## WMo2ReS8 (Pmm2), neutral S-on-Mo antisite defect (site 1 of 2), 24-atom cell, chemical potentials of the pure elements
rev-vdW-DF2 results
formation energy: 4.5 eV